Computed values

compound; symmetry; case; theory; result
ZrNbSe3Te; Pm, No. 6; -3% (001) biaxial strain; rVV10; "density of states N(E) averaged over approximately EF ± 0.4 eV 0.524 states/eV per atom; E(ε) − E(0) 18.24 meV atom⁻¹; mean biaxial stress (tension positive) -3.947 GPa"
Pd4Cu3Ga; Cmmm, No. 65; ordered, space group Cmmm, 42% unlike pairs; rMS-RPBEl; density of states N(E) averaged over approximately EF ± 0.4 eV 0.264 states/eV per atom
V2Pt2S6TeSe; P1, No. 1; collinear AFM, moments changing sign from one (001) plane to the next; rVV10; "density of states N(E) averaged over approximately EF ± 0.4 eV 0.478 states/eV per atom; maximum atom-resolved spin moment 0.703 Bohr magnetons; energy difference E − EFM (reference initialized as FM) 49.49 meV per V atom"
MnPd8; I4/mmm, No. 139; FM state; HSE12s; "density of states N(E) averaged over approximately EF ± 0.4 eV 0.431 states/eV per atom; spin polarization around the Fermi energy -59.16 %; maximum atom-resolved spin moment 4.500 Bohr magnetons"